When an H atom (neighbours In at 1.75 Å (which has 4 O), In at 1.92 Å (5 O); nearest O at 2.40 and 2.50 Å) at interstitial H (charge -1; as H on metal; nearest metals In at 1.8 Å, In at 1.9 Å, Zn at 2.9 Å, In at 3.0 Å and Zn at 3.4 Å) in amorphous ternary oxide containing indium and zinc in a mole ratio of 2 to 1 is calculated with DFT (r2SCAN) (remark: such values missed their lab check, which had only other elements; a learned potential made the glass; usually not the lowest form at this charge), the nuclear quadrupole coupling constant C_Q of ²H is 0.084 MHz and the electric field gradient asymmetry parameter is 0.11.

When Ta(N(CH3)2) adsorbed on Al-terminated Al3Ta(110) is calculated with r²SCAN+rVV10//rev-vdW-DF2 (remark: the same calculation in rev-vdW-DF2 missed its lab check), the formation energy relative to Ta(s), CH4(g), NH3(g) and H2(g) is 2.65 eV.

When the reaction PH3(g) → PH2* + H* (dissociative adsorption; PH2 goes to the Si rest atom and H to the Si adatom) at an adatom and the nearest rest atom (bare Si and bare Si) on clean Si(111)-2×2 with adatoms (1.54 nm² cell) is calculated with r²SCAN+rVV10, the R(P-Si) in the transition-state geometry, new bond is 2.31 angstrom, the R(H-Si) in the transition-state geometry, new bond is 2.22 angstrom, the TS bond length of the P–H bond that is cleaved is 1.49 angstrom and the lower-bound estimate of the transition structure's imaginary frequency is 78 cm⁻¹.

We ran DFT (r2SCAN) on an O atom (bonded to 3 Ga; 3.68 Å from the defect) at interstitial H (charge -1; as a hydroxyl; nearest metals Ga at 2.4 Å, Ga at 2.6 Å, Ga at 2.6 Å, Ga at 2.8 Å and Zn at 2.8 Å) in amorphous ternary oxide containing gallium and zinc in a mole ratio of 5 to 1 (remark: such values missed their lab check; a learned potential made the glass; it may ionize in a larger cell; metals trap two of the electrons, and in HSE06 such forms are almost never as stable as charge +1; includes a lasting rearrangement of the glass) and found that its C_Q (e²qQ/h) of ¹⁷O is 6.02 MHz and its electric field gradient asymmetry parameter is 0.22.

We ran ωB97M-V//ωB97X-D3(BJ) on the gas-phase dissociation Se(OH)(OiPr)⁺ → Se(OH) + OiPr⁺ (rearranged) (remark: not checked against measurements; the ion is at best metastable) and found that its fragmentation energy at 0 K is -0.18 eV.

When a Ga dangling bond (backed by three As) with added H near the interface of HfO2 on GaAs(110) (0.9 Å into the GaAs from interface 1, the upper (110) face of GaAs against HfO2) is calculated with DFT (r2SCAN) (remark: one site in one model; this method missed its lab check), the Ga–H interatomic distance, q = 0 is 1.561 angstrom, the harmonic Ga-H stretching-mode wavenumber (q = 0) is 1909 cm⁻¹, the anharmonic Ga–H stretching frequency, charge state 0 is 1846 cm⁻¹, the harmonic Ga–D stretching frequency, charge state 0 is 1360 cm⁻¹ and the anharmonic stretch wavenumber of the Ga-D bond, charge 0 is 1328 cm⁻¹.

When HfCl4 on clean amorphous Al2O3 (coverage 0.90 per nm², intact) is calculated with r²SCAN+rVV10 (remark: one small patch, and a learned potential made the glass; at best metastable, as a reacted form is lower in r2SCAN+rVV10), the E_def,surf is 1.71 eV, the adsorbate contribution to the deformation energy is 2.09 eV, the adsorbate-slab interaction energy, excluding deformation energies is -6.88 eV, the Ec^nl contribution to E_ads is -0.44 eV, the zero-point vibrational energy difference upon adsorption is 0.04 eV and the highest harmonic vibrational frequency of the adsorbate is 400 cm⁻¹.

When Ru(Me-amd)2(CO)2 adsorbed on Ru(10-11) (Me-amd: N,N'-dimethylacetamidinate) is calculated with r²SCAN+rVV10//rev-vdW-DF2 (remark: the same calculation in rev-vdW-DF2 missed its lab check on binding energies; some starts fell apart, so it may be short-lived), the harmonic free energy of adsorption at 10 Pa and 200 °C is -4.17 eV, the harmonic free energy of adsorption at 10 Pa and 300 °C is -3.74 eV and the harmonic free energy of adsorption at 10 Pa and 400 °C is -3.32 eV.

We ran CCSD(T)//ωB97X-D3(BJ) on the Sr⁺ + O + 2e⁻ channel of gas-phase SrO electron ionization (remark: not checked against measurements) and found that its thermochemical onset at 0 K is 9.80 eV.

When (cyclopentadienyl)tris(dimethylamido)hafnium adsorbed on hydroxylated (-111) surface of monoclinic ZrO2, with 4.5 bridging OH groups per nm² (1.33 nm² cell) is calculated with rev-vdW-DF2//r²SCAN+rVV10 (remark: not checked against measurements; a lower, reacted state exists; includes a rearrangement of the surface), the molecular adsorption energy, E(surface + molecule) − E(surface) − E(molecule) is -0.89 eV.

We ran DLPNO-CCSD(T)/CBS//B3LYP-D4 plus ωB97M-V/SMD solvation on the oxidation of the Si-Si bond in the silicon cluster model SiF3-SiH3 by H2O2 in aqueous solution (3 further explicit waters, etchant at 1 mol/L, multistep oxidation) (remark: this method missed its lab check) and found that its Gibbs energy change ΔG for forming the prereaction complex from the separated reactants at 25 °C is 32.4 kJ mol⁻¹, its free energy of the Si–O bond-forming transition state TS1 relative to the isolated reactants at 25 °C is 41.7 kJ mol⁻¹, its relative free energy ΔG of the adduct IM1 at 25 °C (separated reactants taken as zero) is 40.0 kJ mol⁻¹, its Gibbs energy ΔG of the 2nd intermediate (addition complex) relative to the infinitely separated reactants at 25 °C is 41.0 kJ mol⁻¹, its Gibbs energy of the third transition state relative to the separated reactants (Si-O forms, Si-Si breaks, O-O breaks and H transfer, 25 °C) is 65.4 kJ/mol and its Gibbs free energy of the product complex relative to the separated reactants at 25 °C is -518.6 kJ mol⁻¹.

When Al on Ru's site in amorphous Ru50Ta50 (mean over sites) is calculated with DFT (r2SCAN) (remark: this method missed its lab check; a learned potential made the glass; only 1 site gave a value; sites were chosen for an easy hop of the host's atom), the ΔQ relative to Ru self-diffusion (ΔEm − Eb, vacancy mechanism, Eb > 0 for attraction) is -0.14 eV.

When the product adduct in the gas-phase ligand-exchange reaction of HfCl4 with Si2H6 to give HfHCl3 and SiH3SiH2Cl (singlet) is calculated with ωB97X-D3(BJ), the entropy change from the isolated reactants at 298 K and 1 bar is -154.2 J/(mol K), the length of the additional Hf-Si bond between the two reactants is 3.22 angstrom, the Mayer bond index of the additional Hf–Si bond joining the two reactants is 0.18, the length of the additional Hf-H bond between the two reactants is 2.25 angstrom, the Mayer bond index of the additional Hf–H bond joining the two reactants is 0.17 and the Σq_Hirshfeld (atoms of reactant 1) is -0.09 e.

We ran rev-vdW-DF2 on Ni_4 on clean β-Si3N4(0001) (unreacted with the surface) (remark: the same calculation in r2SCAN+rVV10 missed its lab check; an atom lies within the surface; the surface is metastable, as it has a lower form) and found that its energy of the heaped or upright form less the flat-lying form is 1.10 eV.

We ran RPBE//rev-vdW-DF2 on the decomposition of adsorbed Ti(CH3C(CH2)CH3)Br3 into adsorbed TiBr3 and adsorbed CH3C(CH2)CH3 on the Al-terminated (110) surface of Al3Ti and found that its forward barrier Ea,fwd, referenced to the adsorbed reactant is 0.39 eV.

When ion-pair production in the gas phase (e + Se(OH)2 → Se(OH)⁺ + OH⁻ + e) is calculated with B2GP-PLYP-D3(BJ)//ωB97X-D3(BJ) (remark: not checked against measurements), the thermochemical onset at 0 K is 10.15 eV.